First-principles data

Crystal & Space group & Case & Functional & Thermoelectric power from the band structure alone for 10¹⁹ holes/cm³ at 600 K [μV K⁻¹] & Conductivity effective mass m*$_{c}$ for 10¹⁹ cm⁻³ p-type doping at 600 K [mₑ] & N$_{v}$*K* (p-type, 10¹⁹ cm⁻³, 600 K) & (S²σ)_max for hole doping (CRTA, τ = 10 fs, T = 600 K) [μW/(cm K²)] & Peak thermoelectric power factor (PF) for holes along the most favourable axis at 600 K with a constant relaxation time of 10 fs [μW/(cm K²)] & Thermoelectric power factor (PF) anisotropy ratio, best/worst axis, with hole doping optimised for the best axis (T = 600 K) \\
\hline
CdAlSbTe & R3m & temperature: 600, bands: hse06, doping: 19 & Boltzmann transport at a constant relaxation time (r²SCAN's bands fitted to HSE06's, with spin-orbit coupling) & 313 & 0.47 & 1.3 & 15.6 & 16.6 & 1.2 \\
Cs4Zn6Ga4SnBi12 & I-43m & temperature: 600, bands: hse06, doping: 19 & Boltzmann transport at a constant relaxation time (r²SCAN's bands fitted to HSE06's, with spin-orbit coupling) & 280 & 0.53 & 1.4 & 14.6 & 14.6 & 1.0 \\